Q: What does HSE06 give for the (100) face of hafnium nickel germanide Hf₃NiGe₂ (Pnma, orthorhombic) (5.3 Å thick film) (remark: doubtful)?
A: The EA is 4.10 eV.